When a random distribution of interstitial carbon in NiSi (space group Pnma) (12.0 per 100 host sites, initial site from a DFT search) is calculated with PBEsol (remark: the interstitials may not be on their most stable site; a cell changed shape, which a film might not allow; not fully relaxed), the ΔE per interstitial when the relaxation is started instead from the site chosen by a machine-learned potential is 0.04 eV.